First-principles data

| Formula | Symmetry | Method | States at Fermi level with spin-orbit coupling [per eV per atom] |
|---|---|---|---|
| SnAg12Te7 | R-3 | r2SCAN+rVV10 | 0.011 |